Formula, System, Functional, Remark, Result
0.25 ML O(hcp)/Ru(0001)-(2×2), "surface Ru atom (bonded to 2 H and 9 Ru; 1.2 Å below the adsorbate-free surface's top heavy atom) beside intact adsorbed H2, coverage 0.99 per nm²", PBEsol ΔSCF on r2SCAN+rVV10 geometries, "partly dissociated, with a bond stretched by over 18%", binding energy Eb of the ruthenium 3d5/2 level with respect to the Fermi energy after calibration to one experimental line 279.69 eV; ΔEB(Ru 3d5/2) relative to the substrate line -0.30 eV
bare RuAl (110) substrate, "surface Ru atom (bonded to 6 Al and 4 Ru, and to 2 Cl of the adsorbate; 0.2 Å above the adsorbate-free surface's top heavy atom) beside reacted SOCl2 (split into OS (on Al and Ru) and 2 × Cl (on Al and Ru)), coverage 1.00 per nm²", RPBE ΔSCF on r2SCAN+rVV10 geometries, "its lab check passed, but had no case like this; its calibration, in a metal, may not carry over; other products may be lower", binding energy Eb of the ruthenium 3d5/2 level with respect to the Fermi energy after calibration to one experimental line 278.86 eV